| Crystal | Space group | Case | Functional | Remark | Formation energy at the VBM for charge state +2 [eV] | Formation energy at the VBM for charge state +1 [eV] | Formation energy at the VBM for charge state 0 [eV] | Formation energy at the VBM for charge state -1 [eV] | Formation energy at the VBM for charge state -2 [eV] | Formation energy (E_F = E_g/2) [eV] |
|---|---|---|---|---|---|---|---|---|---|---|
| α-Al2O3 | R-3c | Nb-for-Al substitution, in the growth that favours it most, with chemical potentials relative to the elements of -0.73 eV for Nb and -2.53 eV for Al | r2SCAN with HSE06 band edges | not checked against measurements | -5.58 | -1.82 | 3.04 | 9.31 | 18.23 | 2.24 |